We ran PBEsol on germanium dioxide (Ama2) and found that its m_e* is 0.50 m_0.
When C22H10Cl4N2 (P-1) is calculated with r²SCAN+D3(BJ), the m_e* is 2.25 m_0.
We ran HSE06+D3(BJ) on Sb4SSeTe4 (Cm) and found that its m_e* is 0.18 m_0.
We ran LDA on C4Te6 (P21/c) and found that its m_e* is 0.59 m_0.